Computed values

r²SCAN+rVV10 run on K2CdSnCl6 in R3 finished: m_h* (ab plane) = 1.1 m0, m_h* (∥ c) = 1.0 m0
r²SCAN+rVV10 shifted to the HSE06 gap run on ReTcS4 in P-1 finished: n(589 nm, E ⊥ ab) = 3.11, principal refractive index at 589 nm (8° from b) = 4.53, refractive index at 589 nm in a direction 21° from the a axis = 5.12
r²SCAN run on La2AuAl3 in Fmmm, #69 finished: plasma frequency = 2.82 eV, Fermi-surface rms average of v_F = 3.28 ×10⁵ m/s, ρ_0λ product = 21.6 ×10⁻¹⁶ Ω m², ħω_p,min = 2.28 eV, plasma frequency along the direction where it is highest = 3.39 eV, figure of merit ρλ along the optimal transport axis = 14.5 ×10⁻¹⁶ Ω m²
r²SCAN run on YCo3Si7 in R-3c finished: ρλ along the worst axis = 94.6 ×10⁻¹⁶ Ω m²